Ir2TiSn (I4/mmm) / r2SCAN / interband part of Im ε(ω) at a photon energy of 3 eV 32 / interband part of Im ε(ω) at a photon energy of 5 eV 11
AgSn2 (I4/mmm) / r2SCAN / silver 4d occupation number per atom 9.8 / band center ε_4d − EF of occupied Ag states -5.17 eV / tin 5s occupation number per atom 1.7 / band center ε_5s − EF of occupied Sn states -6.63 eV / tin 5p occupation number per atom 2.5 / band center ε_5p − EF of occupied Sn states -3.25 eV